crystal  symmetry  system  method  bond distance r_Zn–Se (bond with the largest elongation, shear strain 38.5%) [Å]  bond distance r_Zn–Se (bond with the largest elongation, shear strain 42%) [Å]  bond distance r_Zn–Se (bond with the largest elongation, shear strain 45.5%) [Å]
ZnSe  F-43m  in shear on (111) along [1-10], other stresses relaxed  r²SCAN  2.567  2.591  2.615